Computed values

At the HSE06 level, Co(Hf) in monoclinic HfO2 in P21/c, monoclinic (charge +2, spin 3/2, about C1 symmetry, nucleus: O with 1 Co at 1.97 Å and 2 Hf at 2.30 to 2.44 Å, 1.97 Å from the atom with the most spin) (remark: a lower, rearranged state exists; the ground state is unsure) shows a l = 1 component of the spin population in the atom's PAW sphere of 0.726 electrons.
According to HSE06, the (Sn(Si)–N(O)) defect complex in alpha-quartz SiO2 (charge 0, spin 1/2, about C1 symmetry, nucleus: O with 2 Si at 1.61 to 1.62 Å, 2.65 Å from the atom with the most spin) has a l = 1 component of the spin population in the atom's PAW sphere of 0.034 electrons.